First-principles data

According to GGA-PBEsol, SrInSn4 (Immm, orthorhombic) has a lattice parameter along the a axis of 4.598 Å, a cell parameter along the b axis of 7.020 Å, a c of 10.50 Å, a crystallographic density Dx of 6.638 g/cc, a mean nearest-neighbour distance of 3.104 Å and a shortest interatomic distance of 2.970 Å.
At the HSE06 level, RuIrCo2Zn12 (Fmm2) shows an atomic volume of 13 Å3/atom.
At the r²SCAN level, LaPtSi2 (Cmcm, orthorhombic) shows a crystallographic density Dx of 8.224 g/cc, a mean nearest-neighbour distance of 2.639 Å, a lattice parameter along the a axis of 4.364 Å, a cell parameter along the b axis of 16.90 Å, a c of 4.271 Å and an average nearest-neighbor distance around Si (CN = 3) of 2.454 Å.
According to GGA-PBEsol, the (100) surface of Cd2SSe (Pmmn) (5.8 Å film) has a near-Fermi-level density of states (DOS, window half-width ≈ 0.2 eV) of 0.304 states/eV per atom.
At the optB88-vdW level, NaTaOCl4 (C2/m) shows a theoretical direct gap Eg,dir of 2.626 eV.
At the HSE12s level, a (1 0 0)-oriented surface of CaZn3Ge2 (C2/m, monoclinic) (14.4 Å film) shows a theoretical Eg of 0.0 eV.
According to HSEsol, a (0 1 0)-oriented surface of Pd2B (Pnnm, orthorhombic) (5.1 Å film) (remark: doubtful) has a near-Fermi-level density of states (DOS, window half-width ≈ 0.2 eV) of 0.361 states/eV per atom.
According to r²SCAN, In substituting for Cd (site 3 of 3) in Cd3HgZn4S8 (Pm) (1 in 6) has a ΔE_sub of 1.0 eV.
According to OFR2, ordered FrZn0.5Cd0.5Sb0.5As0.5 (Cm, monoclinic) (remark: doubtful: it includes the strain energy of another functional's geometry) has a heat of formation of -0.4 eV per atom.
According to r²SCAN, a (11-20)-oriented surface of ordered InTe0.4Se0.2S0.4 (R-3m, rhombohedral) (8.3 Å film) has a theoretical Eg of 0.0 eV.
At the GGA-PBEsol level, neutral vanadium on the germanium site (6-fold site) in V10Ge7 (P-31m, trigonal) (34-atom cell) shows a near-Fermi-level density of states (DOS, window half-width ≈ 0.4 eV) of 0.816 states/eV per atom.
According to LDA, a (0 1 0)-oriented surface of ZrSb (Cmcm, orthorhombic) (15.6 Å film) has a vacuum work function of 4.8 eV.
According to GGA-PBEsol, a (11-20)-oriented surface of BaBi2O6 (P-31m, trigonal) (11.2 Å film) has an ionisation energy of 7.0 eV.
At the HISS level, a neutral oxygen-site vacancy (VO) (site 6 of 8) in TiHf2NbO8 (Pmm2, orthorhombic) (24-atom cell) shows a near-Fermi-level density of states (DOS, window half-width ≈ 0.4 eV) of 0.128 states/eV per atom.
According to GGA-PBEsol, LiAgAl2S4 (I-4, tetragonal) has a CBM effective mass of 0.27 m₀.
At the PBEsol+SOC level, a (1 0 0)-oriented surface of ZrTa2C (Cmmm, orthorhombic) (7.2 Å film) shows a near-Fermi-level density of states (DOS, window half-width ≈ 0.2 eV) of 0.994 states/eV per atom.